rev-vdW-DF2 run on H at a subsurface interstitial site of Si-terminated Mo3Si(110), 1.5 H atoms/nm², most stable site up to 2.15 Å deep finished: height of H above the clean surface's top atoms = -1.28 Å, distance from H to the nearest Mo = 1.82 Å, Bader charge of H = -0.41 e
r²SCAN+rVV10 run on wurtzite AlN co-doped with Zn (8.33% of cation sites) and Sn (8.33% of cation sites), stress-free, one quasi-random Al40Zn4Sn4N48 cell, single domain (remark: not checked against measurements) finished: elastic constant C11 = 373 GPa, elastic constant C12 = 136 GPa, elastic constant C13 = 107 GPa, elastic constant C33 = 354 GPa, elastic constant C44 = 107 GPa
transition-state theory on optB88-vdW//r²SCAN+rVV10 run on bare W(110), reaction MoCl5 → MoCl4* + Cl* at a full inhibitor layer of diethyl sulfide (bound by Et2S → C2H5S* + C2H5*; 2.7 per nm²), 1.48 nm² cell, gas at 10 Pa (remark: not checked against measurements; from a constrained structure, not a true saddle; the inhibitors move aside, over an unknown barrier; with estimated vibrations) finished: Arrhenius activation energy of the reaction from the adsorbed state (400 °C) = 0.96 eV, log10 of the rate constant of the reaction from the adsorbed state in s⁻¹ (400 °C) = 6.0, log10 of the reverse rate constant in s⁻¹ (400 °C) = 11.8, log10 of the forward rate per site in s⁻¹, ignoring the reverse reaction (400 °C) = 4.1
DD-RSH-CAM run on 3R-moly disulfide, Ga substituting for Mo (remark: a charge may not be stable; this method missed its lab check) finished: lowest stable charge = -3 e